Within r²SCAN+rVV10, the reaction HfCl4 → HfCl3* + Cl* on amorphous Al2O3 with 7.2 OH per nm² (1.11 nm² cell) (remark: this method missed its lab check on barriers; one patch of a glass that a learned potential made; other bonds change too; the slab has a lower form) is found to have a TS energy relative to separated reactants of -2.42 eV.
Within PBE0-D3(BJ)//ωB97X-D3(BJ), the gas-phase dissociative electron attachment e⁻ + Si(NH2)(NMe2) → Si(NMe2) + NH2⁻ (remark: not checked against measurements) is found to have a thermochemical onset at 0 K of 3.52 eV.
the gas-phase dissociative electron attachment e⁻ + CH3CF3 → CF3⁻ + CH3 (parent molecule: 1,1,1-trifluoroethane) was studied in ωB97M-V//ωB97X-D3(BJ) (remark: not checked against measurements), where its thermochemical onset at 0 K equals 2.59 eV.
Within harmonic transition-state theory on optB88-vdW//rev-vdW-DF2, *NHNH → *NHN + *H over Ir(111) (remark: the same calculation in rev-vdW-DF2 missed its lab check on barriers) is found to have a log10 k_fwd (s⁻¹) at 200 °C of 5.3, a log10 k_fwd (s⁻¹) at 300 °C of 6.7, a log10 k_fwd (s⁻¹) at 400 °C of 7.6, a common logarithm of the rate constant of the back reaction in s⁻¹ per site, at 300 °C and unit coverages of 4.5 and a reactive sticking coefficient at 300 °C (log10) of 0.0.